barium aluminum silicide BaAlSi (P6_3/mmc, no. 194) | r²SCAN | unscreened Drude plasma energy: 3.34 eV | lowest bare plasma energy over all polarisations: 2.27 eV | energy of the lowest plasmon mode: 11.21 eV | total solar absorptance of an opaque surface: 61 % | luminous transmittance of a 10 nm thick film: 38 % | hyperbolic window width: 0.19 eV
YAg6Al2 (P4/mmm) | r²SCAN | ε2^inter(3 eV): 6.3 | ε2^inter(5 eV): 5.2
C12H12O6P2Pb (C2/c, no. 15) | r2SCAN+rVV10 | in-plane electron effective mass: 6.3 m_e | density of states effective mass for electrons: 9.4 m_e | effective conduction band density of states (300 K): 7.3e+20 cm^-3 | splitting between the lowest and second-lowest conduction bands: 0.00 eV | effective mass of holes: 7.6 m_e | effective hole mass in the layer plane: 5.8 m_e
Sc-Mg-Zr-Ir compound ScMgZrIr (F-43m, no. 216) | r²SCAN | dip position in the reflection spectrum: 480 nm | R_min at the reflectivity dip: 34 %